DFT results

Sn2ZnS2Se (Cmc21) / HSE06 / calculated E_g 1.6 eV
Nb2WCo4Ag (Pmmm) / OFR2 / calculated E_g 0.0 eV
CdGaSbS (R3m) / HSE06 / calculated E_g 0.9 eV
InBNP (C2/m) / HSE03 / calculated E_g 1.6 eV
Nb3MoC4 (R-3m) / HSE03 / calculated E_g 0.0 eV
PdAuIn (I4mm) / PBEsol / calculated E_g 0.0 eV
Hg2SSe (R3m), R3m-ordered, unlike-pair fraction 25% / PBEsol / calculated E_g 0.0 eV
CuFeBr2I2 (P1), under biaxial strain of +2% in the (001) plane / r2SCAN / calculated E_g 0.9 eV